First-principles data

At the GGA-PBEsol level, a single Sn adatom at a B step (with a triangular microfacet) of Ti(0001) (remark: the adatom is metastable, as it's lower once it enters or rearranges the surface) shows a distance to the nearest Ti atom at the step's foot of 2.72 angstrom and an absolute Hirshfeld spin magnetic moment at the base of the step of 0.00 μ_B.
At the rev-vdW-DF2 level, In/TiN(111) (Ti-terminated, clean), single adatom shows a shortest distance to an Ti atom at the most stable adsorption site of 2.86 angstrom, a vertical adatom height in the most favourable adsorption site, referenced to the clean surface's outermost atom of 2.28 angstrom, a Bader charge in the most favourable adsorption site of -0.41 e and an unsigned Hirshfeld spin moment of the adatom in its ground-state adsorption site of 0.05 μ_B.